First-principles data

r²SCAN predicts that $\mathrm{Ge_{V}}$ in gurimite (barium orthovanadate) (1 of 8 replaced) has a cell length a of 5.802 Å, a lattice parameter c of 21.32 Å, an average of the 4 shortest interatomic distances from the doping site of 1.754 Å and a volume change per atom of 0.347 %.
PBEsol gives Au$_{2}$RuY$_{3}$ (P4/mmm, tetragonal) (remark: without LO-TO splitting) a highest optical phonon frequency at Γ of 204 cm-1.
r2SCAN+rVV10 predicts that the (001) surface of TaNi (P4/nmm) (17.3 Å film) has a vacuum work function of 4.70 eV.
r2SCAN+D3(BJ)-ATM gives $\mathrm{Zn_{Ga}}$ (q = 0) in GaZnAg$_{3}$Mg (P2$_{1}$/m, monoclinic) (36-atom supercell, elemental reference states) a formation energy of 0.02 eV.
MACE-MPA-0 (machine-learned potential) predicts that $\mathrm{V_{Ni}}$ (q = 0) (next to 2 Ni, 2 Pd and 6 Si) in Ni$_{7}$PdGe$_{2}$Si$_{6}$ (Pm, monoclinic) (32-atom supercell, elemental reference states) has a formation energy of 2.01 eV.
PET-OMat-S (machine-learned potential) predicts that NiSc$_{2}$Mg (P4/mmm, tetragonal) has an isotropic shear modulus μ (Hill approximation) of 31.76 GPa, a Hill-averaged Young's modulus of 81.35 GPa, a c$_{11}$ of 125.0 GPa, a c$_{12}$ of 40.96 GPa, a c$_{13}$ of 49.11 GPa and a c$_{33}$ of 61.56 GPa.
PBEsol predicts that a (110)-oriented slab of AlPt$_{2}$Ti (approximately 8 Å thick, with Ga on the outermost Al sites) has a vacuum work function of 4.56 eV.
r²SCAN gives the (11$\bar{2}$0) Sr$_{2}$TeBr$_{2}$ surface (P$\bar{3}$m1, trigonal) (thickness t = 7.1 Å) a specific surface energy of 0.48 J/m².
RS-DDH gives P substituting for O (1-fold site) in ZnSeO3 (Pnma) (8.33% P) a calculated largest gap near E$_{F}$ of 2.427 eV, a calculated gap between the highest occupied and lowest unoccupied levels of 2.427 eV, a net spin magnetisation per cell of 1 Bohr magnetons and a maximum local spin moment of 0.362 Bohr magnetons.
r²SCAN gives the (110) RhMnTiHf surface (P4mm, tetragonal) (thickness t = 4.4 Å) (remark: doubtful) a net magnetic moment μ of 0.47 μB/atom.
r²SCAN predicts that Y$_{3}$Ca$_{3}$AsP$_{2}$S$_{3}$ (Cm, monoclinic) has a hole conductivity effective mass (directional harmonic mean) of 0.456 m_0, an isotropic shear modulus μ (Hill approximation) of 48.93 GPa, a Hill-averaged Young's modulus of 118.7 GPa, an enthalpy of mixing ΔH$_{mix}$ from the R3m end members CaYAsS and CaYPS of 1.013 meV per atom, a ν$_{VRH}$ of 0.213 and a longitudinal wave speed c$_{L}$ in a polycrystal of 6.082 km s⁻¹.
BEEF-vdW gives $\mathrm{Ni_{i}}$ (q = 0) in GaNiTlF$_{6}$ (P312, trigonal) (periodic cell with 27 atoms) a net spin magnetisation per cell of 6 Bohr magnetons and a maximum local spin moment of 1.648 Bohr magnetons.
MS1 gives $\mathrm{Zn_{Al}}$ in AlWBa$_{2}$O$_{6}$ (Fm$\bar{3}$m, cubic) (1 of 4 replaced) (remark: doubtful: it includes the strain energy of another functional's geometry) a substitution energy of 2.32 eV.
PBEsol predicts that a (100)-oriented slab of TiSrN$_{2}$ (approximately 10 Å thick, with Zr on the outermost Ti sites) has a nearest-neighbor distance averaged over all atoms of 2.074 Å, a separation of the outermost nuclei along the surface normal of 8.002 Å and a substituent–host NN distance in the slab of 1.937 Å.
r²SCAN predicts that ZnIrCrTi (F$\bar{4}$3m, cubic) has a bulk modulus K of 185 GPa.
LDA gives MoI3 (Pmmn) (remark: doubtful: the run may have ended in a false, metastable or unconverged electronic or spin state) a calculated gap between the highest occupied and lowest unoccupied levels of 0.000 eV.
r2SCAN+D3(BJ)-ATM predicts that a neutral Sc-on-Pd antisite (site 1 of 5) in Sc3NbPd12 (P4/mmm) (32-atom cell) has an average DOS within approximately ±0.4 eV of the Fermi level of 0.363 states/eV per atom.
r2SCAN+D3(BJ)-ATM predicts that $\mathrm{V_{P}}$ (q = 0) (site 4 of 4) in Ga$_{6}$InP$_{7}$ (Imm2, orthorhombic) (periodic cell with 28 atoms) has a calculated largest gap near E$_{F}$ of 0.968 eV and a calculated gap between the highest occupied and lowest unoccupied levels of 0.000 eV.
WC gives Mo$_{2}$Ti$_{3}$C$_{5}$ (C2/m, monoclinic) an average DOS within approximately ±0.4 eV of the Fermi level of 0.379 states/eV per atom.
r²SCAN gives In$_{2}$PAs (Pmc2$_{1}$, orthorhombic) a ΔH$_{f}$ of -0.37 eV/atom.
SevenNet-0 (machine-learned potential) predicts that Mg$_{6}$YLa (P4/mmm, tetragonal) has a c$_{44}$ of 19.60 GPa, a highest Γ-point phonon frequency of the simulation cell of 203.3 cm-1, a ν$_{VRH}$ of 0.338, a longitudinal wave speed c$_{L}$ in a polycrystal of 4.330 km s⁻¹, a S-wave velocity of the polycrystalline material of 2.142 km s⁻¹ and a Θ$_{D}$ (elastic) of 243.2 K.
SCAN+rVV10 gives $\mathrm{Ge_{Al}}$ (site 4 of 4) in Al$_{2}$InP$_{3}$ (P3m1, trigonal) (1 of 16 replaced) (remark: doubtful: the moment doesn't fit the electron count, so bands are partly filled on this k-mesh) a net spin magnetisation per cell of 0.556 Bohr magnetons and a maximum local spin moment of 0.076 Bohr magnetons.
rVV10 gives BaV2F12 (P1) (remark: doubtful) a hole conductivity effective mass (directional harmonic mean) of 7.151 m_0.
HSE06 gives the (110) SnGe$_{3}$ surface (Pmm2, orthorhombic) (3.5 Å slab, dangling bonds saturated with H) an IP of 6.19 eV.
r²SCAN predicts that $\mathrm{Mn_{Rh}}$ (q = 0) (8-fold site) in Ga$_{2}$CuRh$_{2}$MnTi$_{2}$ (P$\bar{4}$m2, tetragonal) (periodic cell with 32 atoms) has an average outward relaxation of the first-neighbor shell around the defect of -0.067 Å and a maximum host-atom displacement of 0.073 Å.
PBEsol predicts that the (10-10) surface of Ti6GeSi2 (P-62m) (17.8 Å film) has a vacuum work function of 4.03 eV.
RPA@r2SCAN gives β-cristobalite silica (I$\bar{4}$2d, tetragonal) a ΔH$_{f}$ of -3.04 eV/atom. In experiments on SiO2 (α), the formation enthalpy is -910.7 kJ/mol (single crystal, 298.15 K, calorimetry).
r²SCAN predicts that majindeite (Mo$_{3}$Mg$_{2}$O$_{8}$) (remark: doubtful: it includes the strain energy of another functional's geometry) has a ΔH$_{f}$ of -2.42 eV/atom.
r²SCAN gives a neutral F interstitial in RaB2PbO6 (R-3) (30-atom cell, from the pure elements) a formation energy of -0.63 eV.
r2SCAN+D3(BJ) predicts that $\mathrm{Zn_{Cu}}$ in CuAu-ordered copper aluminum diselenide (1 of 8 replaced) has a maximum local spin moment of 0.064 Bohr magnetons.
HSE06+D3 gives a sheet of LaFI2 (P63/mmc) (4 layers) an IP of 7.13 eV.
PBEsol gives Br substituting for F in PdZnF4 (I-4) (1 in 16) a substitution energy of 1.53 eV.